Calculated properties

At the HSE level, a sheet of Nb2S3Te (-0.8% uniaxial strain along a shortest lattice vector) (remark: doubtful) shows a work function of 6.0 eV.
According to GGA-PBEsol, a free-standing 2D crystal of HfTaS2Se2 has a work function of 5.0 eV.